With r2SCAN, we obtain for CoPtCuGa (space group F-43m) an electronic DOS at the Fermi energy of 0.32 per eV per atom.
With r2SCAN, we obtain for Pb$_{4}$MgTiNb$_{2}$O$_{12}$ (space group Pmm2) a bandgap calculated with spin–orbit coupling (SOC) of 2.84 eV.
With r2SCAN+rVV10, we obtain for Li2TeI6 (space group R-3) an average volume per atom of 34.8 Å³ per atom.
With r2SCAN, we obtain for Rb2CuFe(CN)6 (space group I4/mmm) a magnitude of e²qQ/h at the Cu site of 86.3 MHz, a highest-frequency Cu NQR line of 43.2 MHz, a principal EFG component V$_{zz}$ at the Fe site of -0.106 ×10²¹ V/m² and a Fe-site field-gradient asymmetry parameter of 0.00.
With r2SCAN+U, we obtain for Cs$_{2}$Ni$_{3}$InF$_{12}$ (space group R$\bar{3}$m) a closest Ni–F contact distance of 1.92 angstrom, a closest In–F contact distance of 2.08 angstrom and a closest Cs–F contact distance of 3.17 angstrom.
Calculations on Sr$_{2}$Cu$_{5}$Zn$_{5}$ (space group Pmmm) with r2SCAN (remark: metallic, and in good metals electrons carry most of the heat) yield a B/G of 2.31, a longitudinal sound velocity v$_{L}$ of 4.28 km/s, a transverse speed of sound of 2.24 km/s, an average sound velocity of 2.51 km/s, a Debye temp. of 291 K and a lower limit of lattice thermal conductivity of 0.74 W m-1 K-1.
Calculations on BaAl$_{2}$P$_{2}$ (space group P2$_{1}$/c) with r2SCAN yield an electron effective mass m$_{e}$* at 6° from the (001) normal of 0.53 mₑ, an electron mass parallel to the b-axis of 0.86 mₑ and an electron mass 6° off the a-axis of 0.95 mₑ.
With HSE06, we obtain for Ba$_{2}$AcPaAs$_{4}$ (space group P2/m) a theoretical energy gap of 0.50 eV.
Calculations on BiMn(BO3)2 (space group P-1) with r2SCAN+U yield a stiffness coefficient c$_{24}$ of 6.5 GPa, a stiffness coefficient c$_{25}$ of -17.5 GPa, a stiffness coefficient c$_{26}$ of 5.2 GPa, a stiffness coefficient c$_{34}$ of -9.7 GPa, a stiffness coefficient c$_{35}$ of -5.9 GPa and a stiffness coefficient c$_{36}$ of 2.0 GPa.
With r2SCAN+rVV10, we obtain for Ba$_{2}$La$_{4}$As$_{3}$O$_{2}$ (space group I4/mmm) a Ba 5p PDOS per atom integrated over occupied states of 5.9, a Ba 5p-band center vs. E$_{F}$ (occupied states) of -14.31 eV, a La 5d PDOS per atom integrated over occupied states of 1.9, a La 5d-band center vs. E$_{F}$ (occupied states) of -2.79 eV, a La 4f PDOS per atom integrated over occupied states of 0.2 and a La 4f-band center vs. E$_{F}$ (occupied states) of -2.83 eV.
Calculations on C$_{16}$H$_{20}$O$_{2}$ (space group P$\bar{1}$) with r2SCAN+rVV10 shifted to the HSE06 gap yield a static index of refraction (electronic only) of 1.78, a high-frequency dielectric constant of 3.16, a refractive index at 589 nm of 1.84, a Δn (long-wavelength limit) of 0.363, a 589 nm birefringence of 0.436 and an Abbe coefficient of 16.
With r2SCAN, we obtain for KHgScF$_{6}$ (space group P$\bar{3}$1c) a K 3p PDOS per atom integrated over occupied states of 6.0, a K 3p-band center vs. VBM (occupied states) of -9.52 eV, a Hg 5d PDOS per atom integrated over occupied states of 9.9, a Hg 5d-band center vs. VBM (occupied states) of -3.38 eV, a Sc 3d PDOS per atom integrated over occupied states of 1.0 and a Sc 3d-band center vs. VBM (occupied states) of -2.49 eV.
With r2SCAN+rVV10, we obtain for BaHfS$_{3}$ (space group R$\bar{3}$) a conduction-band density-of-states effective mass of 3.3 mₑ, an effective density of states in the conduction band at 300 K of 1.5e+20 cm^-3, an energy offset of the second conduction band from the first of 0.39 eV, a hole mass of 1.4 mₑ, a DOS effective mass m*$_{DOS}$ (holes) of 3.7 mₑ and an effective density of states in the valence band at 300 K of 1.8e+20 cm^-3.
With r2SCAN+rVV10 shifted to the HSE06 gap, we obtain for CsNa2GdBr6 (space group R3) a n(E ⊥ c) at 589 nm of 1.70 and a refractive index n$_{c}$ at 589 nm of 1.71.
With r2SCAN+rVV10, we obtain for Fr$_{2}$KInBi$_{2}$ (space group Ibam) a principal EFG component V$_{zz}$ at the In site of 1.12 ×10²¹ V/m², an In-site field-gradient asymmetry parameter of 0.56, a magnitude of e²qQ/h at the In site of 20.8 MHz, a highest-frequency In NQR line of 3.38 MHz, a principal EFG component V$_{zz}$ at the Bi site of -59.5 ×10²¹ V/m² and a Bi-site field-gradient asymmetry parameter of 0.10.
With r2SCAN+rVV10, we obtain for RbYSe$_{2}$ (space group P6$_{3}$/mmc) an effective mass of holes in the a–b plane of 0.60 mₑ and a c-axis hole effective mass of 38 mₑ.
With r2SCAN, we obtain for MgZr$_{3}$N (space group Pm$\bar{3}$m) a Zr 4d partial density of states at the Fermi level per eV per Zr atom of 0.68 and a N 2p partial density of states at the Fermi level per eV per N atom of 0.058.
With r2SCAN, we obtain for Sc$_{2}$TiAl$_{9}$ (space group P4/mmm) a d$_{NN}$(Al–Al) of 2.81 angstrom, a closest Ti–Al contact distance of 2.81 angstrom and a closest Sc–Al contact distance of 2.86 angstrom.
Calculations on Pb$_{2}$CrUO$_{6}$ (space group C2/m) with HSE06 yield a theoretical E$_{g}$ (direct) of 2.91 eV.
Calculations on the 119Sn Mössbauer spectrum of CaSnN2 (space group I-42d) with r2SCAN yield a δ$_{IS}$ (Sn, rel. to CaSnO$_{3}$ or SnO$_{2}$) of 0.93 mm/s, a Mössbauer quadrupole splitting of tin of -0.68 mm/s, a principal EFG component V$_{zz}$ at the Sn site of 8.17 ×10²¹ V/m² and a Sn-site field-gradient asymmetry parameter of 0.00.
With r2SCAN, we obtain for Ta3P6TeO24 (space group R3) an average volume per atom of 14.5 Å³ per atom.
Calculations on LaYTe$_{3}$ (space group Pnma) with r2SCAN+rVV10 yield an energy spacing of the two uppermost valence bands of 0.00 eV.
With r2SCAN, we obtain for La$_{4}$Sn$_{2}$C (space group I4/mmm) a real part of the dielectric function at 633 nm of 5.7 and an imaginary part of the relative permittivity at 633 nm of 13.
With r2SCAN, we obtain for KCd(CO$_{3}$)$_{2}$ (space group C2/c) an average volume per atom of 13.8 Å³ per atom.